Calculated properties

Q: What does transition-state theory on rev-vdW-DF2//r2SCAN+rVV10 give for the reaction Ru(EtCp)(NC4H4) → C11H12NRu* + H* (by C-H scission; Ru(EtCp)(NC4H4) = (ethylcyclopentadienyl)(pyrrolyl)ruthenium) at a full inhibitor layer of (dimethylamino)trimethylsilane (bound by SiMe3(NMe2) → SiC5H14N* + ½ H2; 1.9 per nm²) on clean (0001) facet of Ru (1.57 nm² cell, gas at 10 Pa) (remark: not checked against measurements; from a constrained structure, not a true saddle; the inhibitors move aside, over an unknown barrier; the top may be a constrained point on the way into the layer; with estimated vibrations)?
A: The Arrhenius activation energy of the reaction from the adsorbed state (250 °C) is 0.71 eV, the log10 of the rate constant of the reaction from the adsorbed state in s⁻¹ (250 °C) is 5.2, the log10 of the reverse rate constant in s⁻¹ (250 °C) is 4.6 and the log10 of the reaction probability per collision (250 °C) is -8.1.

Task: estimate the transition-state theory on r2SCAN+rVV10 result for the reaction Si-O + HF → Si-F + H-O of one molecule with one Si-O bond in amorphous phase of Si4O5N2 (at one 1.62 Å bond picked as typical, with the attacked Si bonded to 4 O, and the leaving O to 2 Si at an angle of 131° to the bond) (remark: not checked against measurements; a learned potential made the glass; no tunnelling or back reaction).
Answer: log10 of the prefactor in s⁻¹ (including the zero-point term, 25 °C) 12.1, log10 of the rate constant in s⁻¹ (once the molecule is beside the bond, 400 °C) 0.6, log10 of the rate per bond in s⁻¹ (in equilibrium with the gas at 1 bar, 400 °C) -2.2, log10 of the prefactor in s⁻¹ (including the zero-point term, 400 °C) 11.6, log10 of the rate constant in s⁻¹ (once the molecule is beside the bond, 900 °C) 5.1 and log10 of the rate per bond in s⁻¹ (in equilibrium with the gas at 1 bar, 900 °C) 1.1

Task: estimate the RPBE on r2SCAN+rVV10 geometries result for one Na atom on free-standing monolayer 1H-MoS2 with one S vacancy in the upper face, at 4% biaxial tension (remark: not checked against measurements).
Answer: barrier to pass through the sheet from where it lands (from above) 5.11 eV and barrier to pass through the sheet from where it lands (from below) 4.87 eV

Task: estimate the DFT-PBEsol result for the band of the C-H stretch of CH bonded to two C (5 modes per cell) at the reacting site after the step OH* + aniline → NHPh* + H2O on HfO2(-111) (monoclinic, hydroxylated, terminal OH 2.3/nm², bridging OH 2.3/nm²) (1.3 nm² cell) (remark: such values missed their lab check in r2SCAN+rVV10; the product may have lower forms).
Answer: harmonic wavenumber (intensity-weighted mean) 3069 cm-1

Q: What does r2SCAN+rVV10 give for a surface O atom (bonded to Si, and to Si of the adsorbate; 0.4 Å below the adsorbate-free surface's top heavy atom) beside the adsorbed product of the step O-H* + Si(OEt)4 → O-Si(OEt)3* + EtOH on amorphous SiO2 with 4.1 OH per nm² (coverage 0.69 per nm²) (remark: one small patch, and a learned potential made the glass; the surface is metastable, as it has a lower form; the product may have lower forms)?
A: The bond length O-Si is 1.60 Å and the bond length O-Si (to the adsorbate) is 1.62 Å.

Q: What does DFT-PBEsol give for F segregant at the Σ3 (111)[1-10] STGB in bcc W (one solute atom per 0.70 nm²) (remark: the same calculation in r2SCAN missed its lab check)?
A: The segregation energy from a substitutional site in bulk W (negative if bound) (most stable site) is -2.79 eV.

Q: What does r2SCAN ΔSCF on r2SCAN+rVV10 geometries give for a surface O atom (bonded to H and 5 Mg; donating an H bond to S; 0.1 Å above the adsorbate-free surface's top heavy atom) beside reacted H2S (split into SH (on Mg) and H (on O)) on clean MgO(100) (coverage 0.71 per nm²) (remark: its lab check passed, but had no case like this; other products may be lower)?
A: The core-level O 1s binding energy (from the vacuum level of the adsorbate-free surface, calibrated to one measured line) is 535.64 eV, the core-level O 1s binding-energy shift (relative to the substrate's own line) is 1.77 eV, the initial-state part of the O 1s shift (relative to the substrate's own line) is 1.58 eV and the final-state (screening) part of the O 1s shift (relative to the substrate's own line) is 0.19 eV.

Q: What does DFT-PBEsol give for F-substituted O site in an a-Al2O3 stack with W(110) electrodes on both sides and 6.2 more O per square nanometre (1.8 Å from the electrode's outer plane at interface 1, at a site bonded to 1 Al + 3 W, 8.8×10¹³ per cm²) (remark: one site in one model; the defect moves or rebonds away from this site)?
A: The number of Bader electrons that the electrode gains from the defect is 0.45 and the Bader charge of the F atom is -0.84 e.